Simulation summary

HSE06 gives monoclinic Sr₂Pb₄Te₅S (C2/m) a formation energy per atom of -0.97 eV per atom.
rev-vdW-DF2 predicts that tetragonal CaAgCdSi₂ (I-4m2) has a formation energy per atom of -0.25 eV per atom.
LDA predicts that tetragonal AlNb₂GaSb₂ (P-4m2) has a formation energy per atom of -0.31 eV per atom.
HSE06 gives InGa4PBi4 (R3m) a formation energy per atom of -0.03 eV per atom.